Computed values

reduced-density amorphous InGaZnO4 (ρ = 4.75 g cm⁻³), O atom (neighbours Zn at 2.05 Å (which has 4 O), In at 2.17 Å (5 O), In at 2.19 Å (3 O), In at 2.30 Å (6 O); 2.94 Å from the defect) at an O vacancy (charge 0; the missing O was bonded to 2 In and 1 Zn; nearest metals In at 1.8 Å, Zn at 2.2 Å, In at 2.5 Å, Ga at 3.3 Å and In at 3.6 Å), 1 eV smearing, energy calibration from the experimental ZnO peak position by r²SCAN with a full core hole (remark: not checked against measurements; a learned potential made the glass; includes a lasting rearrangement of the glass) → peak cross-section of the O K-edge absorption (1st of 4 peaks) 1.20 Mb, peak cross-section of the O K-edge absorption (2nd of 4 peaks) 0.59 Mb, peak cross-section of the O K-edge absorption (3rd of 4 peaks) 0.71 Mb, peak cross-section of the O K-edge absorption (4th of 4 peaks) 0.50 Mb